Simulation summary

We ran PBEsol on HSE06 geometries on the scandium-magnesium pair (Sc_{Hf}–Mg_{Hf}) in ferroelectric orthorhombic hafnium(IV) oxide (charge 0, spin 1/2, about C1 symmetry, nucleus: Hf with 7 O at 2.05 to 2.21 Å, 2.16 Å from the atom with the most spin) (remark: a lower, rearranged state exists; the electron may be partly the host's own) and found that its net spin on the atom (in its Voronoi cell) is -0.011 electrons.
When the complex formed by a vanadium substitutional on silicon and a carbon antisite on the silicon site in 4H-carborundum (4H polytype, charge 0, spin 1/2, on the quasi-cubic site of Si and the quasi-cubic site of Si, about C1 symmetry, nucleus: Si with 4 C at 1.87 to 1.89 Å, 3.15 Å from the atom with the most spin) is calculated with PBEsol on HSE06 geometries, the net spin on the atom (in its Voronoi cell) is 0.011 electrons.
When In on Si's site next to Se on Si's site in diamond cubic Si (Fd-3m) (charge 0, spin 1/2, about C3v symmetry, nucleus: Si with 4 Si at 2.36 Å, 4.49 Å from the atom with the most spin, mean of 3 alike) is calculated with hybrid DFT (HSE06) (remark: probably depends on the cell's size), the net spin on the atom (in its Voronoi cell) is 0.001 electrons and the net s spin on the atom (in its PAW sphere) is 0.001 electrons.